DFT results

compound, space group, method, remark, energy per atom referenced to the WC-type structure [meV atom⁻¹]
TaN, "P6₃mc, #186", MACE-MPA-0 (machine-learned potential), doubtful: it relaxed to a cell whose proportions differ from the given one's by over 8%, 264.5